* NaAlO2 (sodium aluminate) in Pnma, orthorhombic: a fit to the RPA's screening (on r²SCAN's bands) inverse range of the screening 1.36 Å⁻¹
* Ta4S9 in R3m: r²SCAN+rVV10 magnetic moment 0.00 μB per atom
* In2CdGeN4 in I-42m, tetragonal: r²SCAN+rVV10 volume 14.2 Å³ per atom
* Ba8Ru7O24 in P-3m1: r2SCAN formation energy -2.06 eV per atom
* Al4Ni9Si12 in F-43m, cubic: r2SCAN bulk modulus 170 GPa
* Nb2Sc2N5H in C2, monoclinic, (30-1) surface: r2SCAN surface energy 1.24 J/m²
* SnTiOs2 in Fm-3m, cubic: r²SCAN+rVV10 bulk modulus 262 GPa
* Zn2Cd3HgTe2Se4 in P-4m2, tetragonal, neutral vacant Cd site, in the cadmium-rich limit: r²SCAN+rVV10 formation energy 2.66 eV
* Bi3SCl7 in P3m1, (11-20) surface: r²SCAN+D4 surface energy 0.33 J/m²
* RuPtSrKO6 in P2_1/m, monoclinic: r2SCAN largest atomic moment 1.48 μB, magnetisation 0.00 T, lead of parallel spins over the best other order -4 meV per magnetic atom
* CdAg2GeS4 in Pc, monoclinic: r2SCAN magnetic moment 0.00 μB per atom
* Ta3TiS6 in P6_322, hexagonal: r²SCAN+rVV10 volume 17.8 Å³ per atom